RuCoSi2Sb2 in R3m, (11-20) surface, 8.3 Å film by PBEsol -> mean distance to the nearest neighbour 2.369 Å, distance between the film's outermost nuclei 8.022 Å, shortest distance between two atoms 2.229 Å
GaBNSb in R3m, (11-20) face, film thickness 5.2 Å by PBEsol -> mean distance to the nearest neighbour 1.777 Å, distance between the film's outermost nuclei 4.230 Å, shortest distance between two atoms 1.387 Å